Calculated properties

Crystal & Space group & System & Theory & Remark & Substitution energy E$_{sub}$ [eV] \\
\hline
Ir$_{2}$MgMo & P4/mmm & $\mathrm{Pd_{Ir}}$, 1/16 substitution & r2SCAN & - & 0.1 \\
Ag5Sn2 & P-1 & Zn substituting for Ag (next to 8 Ag and 4 Sn), 1 in 20 & r2SCAN & - & 0.2 \\
ordered Cd$_{0.8}$Hg$_{0.2}$Se$_{0.2}$Te$_{0.8}$ & P1 & $\mathrm{Cu_{Cd}}$ (site 4 of 4), 1/12 substitution & PBEsol+D3(BJ) & doubtful: it includes the strain energy of another functional's geometry & 1.0 \\
MoVS3Te & P-6m2 & W substituting for Mo (next to 6 S), 1 in 6 & r2SCAN & doubtful: it includes the strain energy of another functional's geometry & 0.2 \\
thortveitite-type scandium pyrogermanate & C2/m & $\mathrm{Si_{Ge}}$, 1/6 substitution & HSE06 & - & -3.6 \\
Ca$_{3}$Mn$_{2}$O$_{7}$ & Cmc2$_{1}$ & $\mathrm{Re_{Mn}}$, 1/8 substitution & r2SCAN & not the ground state; doubtful & 1.0 \\
L12 Cu$_{3}$Pt & - & $\mathrm{Co_{Pt}}$, 1/8 substitution & MACE-MPA-0 (machine-learned potential) & - & 1.3 \\
Hg$_{2}$S$_{3}$Se$_{3}$Zn$_{4}$ & P1 & $\mathrm{Al_{Zn}}$ (site 2 of 4), 1/8 substitution & r2SCAN+D3(BJ) & doubtful: it includes the strain energy of another functional's geometry & 0.6 \\
MnP-type tungsten phosphide & - & $\mathrm{Cd_{W}}$, 1/16 substitution & MACE-MPA-0 (machine-learned potential) & - & 2.5 \\
6H-BaFeO$_{3}$ & P6$_{3}$/mmc & $\mathrm{Ru_{Fe}}$ (site 2 of 2), 1/6 substitution & optPBE-vdW & doubtful: the cell isn't fully relaxed & 0.8 \\
CuGa$_{4}$Rh$_{3}$ & C2/m & $\mathrm{Mn_{Rh}}$ (12-fold site), 1/12 substitution & r2SCAN & - & 1.0 \\
stannite Cu2ZnSiTe4 & I-42m & As substituting for Te, 1 in 16 & MS-PBEl & doubtful: it includes the strain energy of another functional's geometry & 0.5 \\
high-pressure clinoenstatite (magnesium metasilicate) & - & $\mathrm{Bi_{Si}}$, 1/8 substitution & LAK & doubtful: it includes the strain energy of another functional's geometry & 8.0 \\
Cu$_{3}$In$_{3}$Ni$_{4}$ & P$\bar{3}$m1 & $\mathrm{Zn_{Cu}}$ (6-fold site), 1/9 substitution & BLYP & doubtful: it includes the strain energy of another functional's geometry & -0.7 \\
ZrTiZn4 & F-43m & Li substituting for Zn, 1 in 16 & r2SCAN & - & 0.6 \\
Li2ZnSnSe4 & Pc & Pb substituting for Li (site 1 of 2), 1 in 8 & r2SCAN & - & 2.7 \\